First-principles data

crystal & functional & result \\
\hline
GeSe(100)/BP(100) junction, lattice match 2 & r2SCAN+rVV10 & shortest nearest-neighbor distance across the interface 2.03 Å; interface dipole Δ -0.110 eV \\
LiPb(01-12)/ZnSe(110) junction & r2SCAN+rVV10 & shortest nearest-neighbor distance across the interface 2.55 Å; interface dipole Δ -0.686 eV \\
LuMg(110)/NiSi(111) junction, lattice match 4 & r2SCAN+rVV10 & shortest nearest-neighbor distance across the interface 2.50 Å \\
Fm-3m Au(100) on P-421m BaS3(100) & r2SCAN+rVV10 & shortest nearest-neighbor distance across the interface 2.42 Å; interface dipole Δ 0.898 eV \\
Fm-3m TiN(100) on Cmce KO(010) & r2SCAN+rVV10 & shortest nearest-neighbor distance across the interface 2.23 Å; interface dipole Δ 2.54 eV \\
ErAs(100)/InGaO3(0001) junction, lattice match 2 & r2SCAN+rVV10 & shortest nearest-neighbor distance across the interface 2.19 Å; interface dipole Δ -2.40 eV \\
I4/mmm WSi2(001) on P42/mnm MgF2(100) & r2SCAN+rVV10 & shortest nearest-neighbor distance across the interface 1.82 Å; interface dipole Δ 0.0853 eV \\
tetragonal MoO2(101)/Zn2PN3(100) junction, lattice match 2 & r2SCAN+rVV10 & shortest nearest-neighbor distance across the interface 2.00 Å; interface dipole Δ -0.0998 eV \\